According to PBEsol ΔSCF on HSE06 geometries, a Si atom (bonded to 1 F at 1.60 Å, 1 O at 1.64 Å and 2 Si at 2.35 to 2.37 Å; bonded to the added F; 2.7 Å into the Si from the interface) at a regular Si-Si bond with added 2 F (charge 0; 1.1 Å into the Si from the interface) in a stack of SiO2 on Si(001) (model 2) (remark: atoms' shifts narrowly missed their lab check; one small model of the interface; the frozen core made Si's shifts 12% too large in test molecules) has a Si 2p BE shift vs. the same atom without the defect of 0.89 eV, an initial-state part of the defect-induced Si 2p BE shift (same atom, with vs. without the defect) of 0.45 eV and a screening part of the defect-induced Si 2p core-level shift (same atom, with vs. without the defect) of 0.44 eV.